At the PBEsol level, ordered GeS0.5Se0.5 [P3m1] shows an a-axis lattice constant of 3.840 angstrom and a c lattice constant of 19.35 angstrom.

At the r2SCAN level, a neutral interstitial N atom in Ir5Co4 [I4/mmm] (simulation box of 27 atoms) (remark: not the ground state) shows an average DOS within approximately ±0.4 eV of the Fermi level of 1.078 states/eV per atom, a spin polarization near the Fermi level of -14.23 %, a net spin magnetic moment per cell of 25.91 μB and a max. atomic spin moment ms of 2.024 μB.

According to HSE06, a neutral native Pd interstitial in Cs2PdAuO4 [Amm2] (simulation box of 32 atoms) has an average DOS within approximately ±0.4 eV of the Fermi level of 0.261 states/eV per atom.

At the r2SCAN level, a neutral Pb-on-Li antisite in β-LiPb [Pm-3m] (simulation box of 32 atoms) shows an average DOS within approximately ±0.4 eV of the Fermi level of 0.322 states/eV per atom.

At the LDA level, a neutral H interstitial in NbWMo2Se8 [Cm] (24-atom cell) shows an average DOS within approximately ±0.4 eV of the Fermi level of 0.358 states/eV per atom.

At the PBEsol level, Zn-site Al in Sc3ZnN2 [P63/mmc] (1/8 substitution) shows a substitution energy of -0.45 eV.

According to PBEsol, the (100) surface of RaPo3 [P4/mbm] (16.5 Å slab) has an E_vac − E_CBM of 4.00 eV.

At the MACE-MPA-0 (machine-learned potential) level, N substituting for O (site 2 of 2) in GeO2 [I-4] (1 in 24) shows a substitution energy of 4.54 eV.